Simulation summary

bare Pd(111), surface Pd atom (bonded to H and 9 Pd; 0.1 Å above the adsorbate-free surface's top heavy atom; one of 2 alike) beside reacted SiH2I2 (split into SiH (on Pd), H (on Pd) and 2 × I (on Pd)), coverage 0.95 per nm² / r2SCAN+rVV10 (remark: other products may be lower) / bond length Pd-H 1.77 Å / shortest bond length Pd-Pd 2.72 Å / longest bond length Pd-Pd 2.79 Å